Task: estimate the hybrid DFT (HSE06) result for La6IrO12 (space group R-3).
Answer: calculated E$_g$ 2.3 eV

Task: estimate the DFT-LDA result for TiV3C (space group Pnma) (compare: elements).
Answer: V$_0$ (LDA) 11.42 Å³/atom and LDA formation energy -0.334 eV atom⁻¹